Sn2Mg2Se3Te (Cm, no. 8), biaxial ε_∥ = -3%, (100) plane by DFT-PBEsol → energy relative to the unstrained cell 10.97 meV/atom, mean in-plane stress, positive in tension -2.439 GPa
PbSnSSe (Cm) by DFT-r2SCAN → transverse speed of sound in a polycrystal 1.474 km/s, elastic Debye temperature 161.0 K
TiZn (P4/mmm) by optB88-vdW → volume 15.4 Å³ per atom
HgPbNa2Cl6 (R3, no. 146), under uniaxial strain of +1.5% in the [1-100] direction, other dimensions fixed by DFT-PBEsol → static dielectric constant 13.0
AlGa4In2P7 (Imm2, no. 44), uniaxially strained by -2% along [100] by DFT-r2SCAN → lowest optical phonon at the zone centre (negative if imaginary) 52.64 cm⁻¹, mean electronic relative permittivity 9.145, long-wavelength refractive index (mean over directions) 3.024
Mn2SrSb2 (P-3m1, no. 164) by DFT-r2SCAN (remark: not the ground state; doubtful: it relaxed to a cell whose proportions differ from the given one's by over 8%) → net magnetic moment 1.98 μB per atom
ZrTi3Mo6Cr2 (R3m) by MACE-MPA-0 (machine-learned potential) → lowest optical phonon at the zone centre (negative if imaginary) 96.78 cm⁻¹
ordered Mg0.75Cd0.25O (R-3m, no. 166) by MACE-MPA-0 (machine-learned potential) → bulk modulus 143 GPa
Ba3SiS4O (R3m, no. 160) by DFT-r2SCAN → mean electronic relative permittivity 4.181, long-wavelength refractive index (mean over directions) 2.045, birefringence (extraordinary less ordinary index) -0.142
Lu4Ba3O9 (R3, no. 146) by DFT-PBEsol → lowest optical phonon at the zone centre (negative if imaginary) 32.72 cm⁻¹, mean electronic relative permittivity 4.402, long-wavelength refractive index (mean over directions) 2.098, birefringence (extraordinary less ordinary index) 0.039
Hg3Mg2STe4 (R3m, no. 160) by r2SCAN+SOC → formation energy -0.53 eV per atom
PbAu3Sr2 (R-3m, no. 166), in the unit cell of Sr2Au3Ge by DFT-r2SCAN (remark: doubtful) → density of states within about 0.2 eV of the Fermi level 0.373 states/eV per atom
CaO2 (Immm), -0.75% biaxial strain in the (100) plane by PET-OMat-S (machine-learned potential) → mean lattice thermal conductivity at 300 K 11.04 W/(m K), mean lattice thermal conductivity at 300 K with a single isotope of each element 11.15 W/(m K)
ordered AlAs0.8Sb0.2 (R3m, no. 160) by DFT-PBEsol → transverse speed of sound in a polycrystal 3.091 km/s, elastic Debye temperature 354.8 K
ScTaO4 (P21/c) by DFT-PBEsol → formation energy -3.24 eV per atom
GaAlInScN4 (Cm, no. 8) by PET-OMat-S (machine-learned potential) (remark: doubtful: the cell and its end members may not have kept one structure) → energy of mixing from ScInAl2N4 and ScInGa2N4 in the Cm structure -0.009 meV/atom
Zr2PdN (P63/mmc) by DFT-r2SCAN → calculated band gap 0.00 eV
Mg2CaEuSr2 (I4/mmm, no. 139) by DFT-r2SCAN (remark: not the ground state) → volume 39.8 Å³ per atom
NiCoCu10 (I4/mmm, no. 139) by DFT-PBEsol → elastic constant C13 156.8 GPa, elastic constant C33 214.1 GPa, elastic constant C44 102.4 GPa, largest spin moment on one atom 1.540 μB, Poisson's ratio (Hill average) 0.344, longitudinal speed of sound in a polycrystal 5.266 km/s
AuRbS (Cmcm, no. 63) by DFT-HSE06 → calculated smallest direct gap 3.050 eV
HgCd2MgS4 (P3m1, no. 156) by DFT (LDA) → calculated band gap 0.72 eV
HfSe (P-6m2, no. 187) by r2SCAN+rVV10 → calculated band gap 0.00 eV
AuCu2 (Cmcm, no. 63) by r2SCAN+SOC → density of states within about 0.2 eV of the Fermi level 0.310 states/eV per atom
ordered SrSe0.25Te0.75 (Cmmm, no. 65), in the unit cell of Ca4SeTe3 by DFT-HSE06 → calculated band gap 2.05 eV